Computed values

## hexagonal CsBa2PI2 [P-6m2], +2.25% shear strain between [0001] and [11-20]
LDA results
lowest optical-branch frequency at the BZ center (negative for an imaginary mode): 37.66 cm-1

## orthorhombic Na12Au2CuAgO8 [Amm2], -2% biaxial strain in the (001) plane
GGA-PBE results
calculated energy band gap: 1.53 eV